Computed values

CdZnS2 (Pmm2), Se dopant on a S site (next to 4 Cd), 1 in 12 | HSE06 (remark: doubtful: it includes the strain energy of another functional's geometry) | substitution energy E_sub: 0.1 eV
Sb12P2Se14Te7 (R3), far pair | HSE06+D3(BJ) | calculated width of the largest electronic gap close to E_F: 0.638 eV | calculated E_LUMO − E_HOMO: 0.638 eV
VRh6Ga (P4/mmm), Ni substituting for Rh (next to 8 Rh and 4 V), 1 in 24 | r²SCAN | substitution energy E_sub: 0.1 eV
BaMgCu2 (R-3m), Ag dopant on a Mg site, 1 in 8 | optB88-vdW | electronic density of states near the Fermi level (within about 0.4 eV): 0.508 states/eV per atom
TiVSi4 (C2/m), (001) surface, 14.2 Å film | r²SCAN+rVV10 | electronic density of states near the Fermi level (within about 0.2 eV): 0.393 states/eV per atom
ScInCrF6 (C2), neutral F vacancy (site 3 of 3), 27-atom cell | DSH | calculated width of the largest electronic gap close to E_F: 3.647 eV | calculated E_LUMO − E_HOMO: 3.647 eV | net spin magnetic moment per cell: 13 μB | maximum atom-resolved spin moment: 3.534 μB
VWMoMn (F-43m), neutral antisite W on the Mn sublattice, 32-atom cell, from the pure elements | PET-OMat-S (machine-learned potential) | E_f: 0.2 eV
half-Heusler MgPdSb (F-43m), (110) surface, 6.6 Å film | LDA (remark: doubtful: it includes the strain energy of another functional's geometry) | γ_surf: 1.1 J/m^2